Calculated properties

With r²SCAN, we obtain for the Σ9 (221)[1-10] symmetric tilt grain boundary in diamond-cubic Ge a shortest Ge-Ge distance of 2.41 Å.